amorphous 2:1:1 indium-gallium-zinc oxide, O atom (of a hydroxyl; neighbours In at 2.20 Å (which has 5 O), In at 2.27 Å (6 O), In at 2.42 Å (6 O); H at 0.970 Å; 0.97 Å from the defect) at interstitial H (charge +1; as a hydroxyl; nearest metals In at 2.6 Å, In at 2.7 Å, In at 2.7 Å, Zn at 2.8 Å and Ga at 3.2 Å), 1 eV broadening, energy scale calibrated to ZnO's measured peak
functional: r²SCAN with a full core hole
remark: such values missed their lab check; a learned potential made the glass
onset of the O K-edge absorption (where the cross-section reaches 0.25 Mb): 533.04 eV
centroid of the O K-edge absorption (over 528 to 548 eV): 539.19 eV
peak energy of the O K-edge absorption (1st of 2 peaks): 534.6 eV
peak energy of the O K-edge absorption (2nd of 2 peaks): 537.9 eV

low-density a-InGaZnO₄ (ρ = 5.53 g/cm³), O atom (neighbours Ga at 1.85 Å (which has 4 O), In at 2.08 Å (5 O), In at 2.09 Å (5 O)), defect-free, quenched sample 3, 1 eV broadening, energy scale calibrated to ZnO's measured peak
functional: r²SCAN with half a core hole
remark: such values missed their lab check; a learned potential made the glass
onset of the O K-edge absorption (where the cross-section reaches 0.25 Mb): 531.67 eV
centroid of the O K-edge absorption (over 528 to 548 eV): 538.96 eV
peak energy of the O K-edge absorption (1st of 4 peaks): 534.8 eV
peak energy of the O K-edge absorption (2nd of 4 peaks): 537.2 eV
peak energy of the O K-edge absorption (3rd of 4 peaks): 538.7 eV
peak energy of the O K-edge absorption (4th of 4 peaks): 544.0 eV

amorphous 1:2:1 indium-gallium-zinc oxide, O atom (of a hydroxyl; neighbours Zn at 1.92 Å (which has 4 O), Zn at 1.99 Å (5 O); H at 0.964 Å; 0.96 Å from the defect) at interstitial H (charge +1; as a hydroxyl; nearest metals Zn at 2.4 Å, Zn at 2.5 Å, Zn at 2.7 Å, Ga at 3.1 Å and Ga at 3.1 Å), 1 eV broadening, energy scale calibrated to ZnO's measured peak
functional: LAK with a full core hole on r²SCAN geometries
remark: such values missed their lab check; a learned potential made the glass
onset of the O K-edge absorption (where the cross-section reaches 0.25 Mb): 532.90 eV
centroid of the O K-edge absorption (over 528 to 548 eV): 539.04 eV
peak energy of the O K-edge absorption (1st of 2 peaks): 535.5 eV
peak energy of the O K-edge absorption (2nd of 2 peaks): 539.5 eV

amorphous In2O3, O atom (neighbours In at 2.09 Å (which has 5 O), In at 2.09 Å (6 O), In at 2.11 Å (5 O)), defect-free, quenched sample 1, 1 eV broadening, energy scale calibrated to ZnO's measured peak
functional: r²SCAN with a full core hole
remark: such values missed their lab check; a learned potential made the glass
onset of the O K-edge absorption (where the cross-section reaches 0.25 Mb): 531.07 eV
centroid of the O K-edge absorption (over 528 to 548 eV): 538.22 eV
peak energy of the O K-edge absorption (1st of 2 peaks): 533.1 eV
peak energy of the O K-edge absorption (2nd of 2 peaks): 537.8 eV

amorphous 2:1:2 indium-gallium-zinc oxide, O atom (neighbours Ga at 1.83 Å (which has 4 O), Ga at 1.83 Å (4 O), In at 2.14 Å (6 O)), defect-free, quenched sample 3, 1 eV broadening, energy scale calibrated to ZnO's measured peak
functional: LAK with a full core hole on r²SCAN geometries
remark: such values missed their lab check; a learned potential made the glass
onset of the O K-edge absorption (where the cross-section reaches 0.25 Mb): 532.84 eV
centroid of the O K-edge absorption (over 528 to 548 eV): 538.88 eV
peak energy of the O K-edge absorption (1st of 2 peaks): 535.0 eV
peak energy of the O K-edge absorption (2nd of 2 peaks): 537.8 eV

amorphous In-Ga-Zn oxide (In:Ga:Zn = 4:2:3), O atom (of a hydroxyl; neighbours Zn at 2.02 Å (which has 4 O), In at 2.21 Å (6 O), Zn at 2.26 Å (5 O); H at 0.970 Å; 0.97 Å from the defect) at interstitial H (charge +1; as a hydroxyl; nearest metals Zn at 2.5 Å, Zn at 2.7 Å, Zn at 2.8 Å, In at 2.9 Å and Ga at 3.6 Å), 1 eV broadening, energy scale calibrated to ZnO's measured peak
functional: r²SCAN with half a core hole
remark: such values missed their lab check; a learned potential made the glass
onset of the O K-edge absorption (where the cross-section reaches 0.25 Mb): 533.42 eV
centroid of the O K-edge absorption (over 528 to 548 eV): 539.91 eV
peak energy of the O K-edge absorption (1st of 4 peaks): 536.3 eV
peak energy of the O K-edge absorption (2nd of 4 peaks): 537.8 eV
peak energy of the O K-edge absorption (3rd of 4 peaks): 543.6 eV
peak energy of the O K-edge absorption (4th of 4 peaks): 545.2 eV

amorphous In-Ga-Zn oxide (In:Ga:Zn = 3:1:1), O atom (neighbours Ga at 1.84 Å (which has 5 O), In at 2.08 Å (6 O), In at 2.14 Å (6 O)), defect-free, quenched sample 1, 1 eV broadening, energy scale calibrated to ZnO's measured peak
functional: r²SCAN with a full core hole
remark: such values missed their lab check; a learned potential made the glass
onset of the O K-edge absorption (where the cross-section reaches 0.25 Mb): 531.98 eV
centroid of the O K-edge absorption (over 528 to 548 eV): 538.42 eV
peak energy of the O K-edge absorption (1st of 2 peaks): 534.5 eV
peak energy of the O K-edge absorption (2nd of 2 peaks): 537.5 eV

amorphous 5:1:6 indium-gallium-zinc oxide, random O atom, defect-free
functional: LAK with a full core hole on r²SCAN geometries
remark: such values missed their lab check; a learned potential made the glass
onset of the O K-edge absorption (where the cross-section reaches 0.25 Mb, with 1 eV broadening, calibrated to ZnO's measured peak, mean over 32 sites): 531.68 eV
onset of the O K-edge absorption (where the cross-section reaches 0.25 Mb, with 1 eV broadening, calibrated to ZnO's measured peak, lowest of 32 sites): 530.96 eV
onset of the O K-edge absorption (where the cross-section reaches 0.25 Mb, with 1 eV broadening, calibrated to ZnO's measured peak, highest of 32 sites): 532.51 eV
scatter (1σ) of the onset of the O K-edge absorption (over 32 sites): 0.38 eV
onset of the O K-edge absorption (where the cross-section reaches 0.25 Mb, with 1 eV broadening, calibrated to ZnO's measured peak, mean over the 5 sites where it's bonded to 2 In and 2 Zn): 531.38 eV
onset of the O K-edge absorption (where the cross-section reaches 0.25 Mb, with 1 eV broadening, calibrated to ZnO's measured peak, mean over the 5 sites where it's bonded to 3 In and 1 Zn): 531.60 eV

amorphous In-Ga-Zn oxide (In:Ga:Zn = 1:1:2), O atom (neighbours Zn at 2.02 Å (which has 4 O), In at 2.15 Å (5 O), In at 2.15 Å (6 O), In at 2.17 Å (5 O)), defect-free, quenched sample 2, 1 eV broadening, energy scale calibrated to ZnO's measured peak
functional: r²SCAN with a full core hole
remark: such values missed their lab check; a learned potential made the glass
onset of the O K-edge absorption (where the cross-section reaches 0.25 Mb): 531.86 eV
centroid of the O K-edge absorption (over 528 to 548 eV): 538.42 eV
peak energy of the O K-edge absorption (1st of 3 peaks): 533.4 eV
peak energy of the O K-edge absorption (2nd of 3 peaks): 537.0 eV
peak energy of the O K-edge absorption (3rd of 3 peaks): 539.1 eV

amorphous In-Ga-Zn oxide (In:Ga:Zn = 1:1:4), O atom (neighbours Zn at 1.99 Å (which has 4 O), Zn at 2.01 Å (4 O), Zn at 2.11 Å (4 O), In at 2.18 Å (6 O)), defect-free, quenched sample 4, 1 eV broadening, energy scale calibrated to ZnO's measured peak
functional: r²SCAN with half a core hole
remark: such values missed their lab check; a learned potential made the glass
onset of the O K-edge absorption (where the cross-section reaches 0.25 Mb): 531.79 eV
centroid of the O K-edge absorption (over 528 to 548 eV): 538.36 eV
peak energy of the O K-edge absorption (1st of 2 peaks): 535.7 eV
peak energy of the O K-edge absorption (2nd of 2 peaks): 543.9 eV

amorphous ternary oxide containing indium and zinc in a mole ratio of 1 to 1, O atom (neighbours In at 2.02 Å (which has 4 O), In at 2.04 Å (5 O), In at 2.27 Å (6 O)), defect-free, quenched sample 2, 1 eV broadening, energy scale calibrated to ZnO's measured peak
functional: LAK with a full core hole on r²SCAN geometries
remark: such values missed their lab check; a learned potential made the glass
onset of the O K-edge absorption (where the cross-section reaches 0.25 Mb): 530.71 eV
centroid of the O K-edge absorption (over 528 to 548 eV): 538.18 eV
peak energy of the O K-edge absorption (1st of 4 peaks): 532.4 eV
peak energy of the O K-edge absorption (2nd of 4 peaks): 536.9 eV
peak energy of the O K-edge absorption (3rd of 4 peaks): 539.0 eV
peak energy of the O K-edge absorption (4th of 4 peaks): 546.2 eV

amorphous ternary oxide containing indium and gallium in a mole ratio of 1 to 1, O atom (neighbours Ga at 1.88 Å (which has 4 O), Ga at 1.93 Å (5 O), Ga at 1.98 Å (5 O)), defect-free, quenched sample 2, 1 eV broadening, energy scale calibrated to ZnO's measured peak
functional: r²SCAN with a full core hole
remark: such values missed their lab check; a learned potential made the glass
onset of the O K-edge absorption (where the cross-section reaches 0.25 Mb): 532.66 eV
centroid of the O K-edge absorption (over 528 to 548 eV): 538.69 eV
peak energy of the O K-edge absorption (1st of 2 peaks): 535.0 eV
peak energy of the O K-edge absorption (2nd of 2 peaks): 537.8 eV

amorphous 1:3:2 indium-gallium-zinc oxide, O atom (of those within 4 Å) whose 1s level changes most at an O vacancy (charge 0)
functional: LAK with a full core hole on r²SCAN geometries
remark: such values missed their lab check; a learned potential made the glass
onset of the O K-edge absorption (where the cross-section reaches 0.25 Mb, with 1 eV broadening, calibrated to ZnO's measured peak, mean over the 3 sites where it's bonded to 1 In and 2 Ga): 531.88 eV
onset of the O K-edge absorption (where the cross-section reaches 0.25 Mb, with 1 eV broadening, calibrated to ZnO's measured peak, mean over the 3 sites where it's bonded to 1 In, 2 Ga and 1 Zn): 532.22 eV
centroid of the O K-edge absorption (over 528 to 548 eV, with 1 eV broadening, calibrated to ZnO's measured peak, mean over 16 sites): 538.63 eV
centroid of the O K-edge absorption (over 528 to 548 eV, with 1 eV broadening, calibrated to ZnO's measured peak, lowest of 16 sites): 538.25 eV
centroid of the O K-edge absorption (over 528 to 548 eV, with 1 eV broadening, calibrated to ZnO's measured peak, highest of 16 sites): 538.92 eV
scatter (1σ) of the centroid of the O K-edge absorption (over 16 sites): 0.18 eV